DFT results

ZrBaTe$_3$ (space group Pnma, no. 62) by G0W0 from r2SCAN → offset of the lowest direct bandgap above the fundamental bandgap in one-shot GW before excitonic corrections 0.00 eV
In3GaO6 (space group Ia-3) by G0W0 from r2SCAN → offset of the lowest direct bandgap above the fundamental bandgap in one-shot GW before excitonic corrections 0.08 eV
AlSrSiN$_3$ (space group Cc, no. 9) by G0W0 from r2SCAN → offset of the lowest direct bandgap above the fundamental bandgap in one-shot GW before excitonic corrections 0.09 eV
fluorite CdF$_2$ by G0W0 from r2SCAN → offset of the lowest direct bandgap above the fundamental bandgap in one-shot GW before excitonic corrections 0.69 eV
MgZn2Se3 (space group Cc) by G0W0 from r2SCAN → offset of the lowest direct bandgap above the fundamental bandgap in one-shot GW before excitonic corrections 0.00 eV
ferroelectric LiTaO3 (space group R3c) by G0W0 from r2SCAN → offset of the lowest direct bandgap above the fundamental bandgap in one-shot GW before excitonic corrections 0.03 eV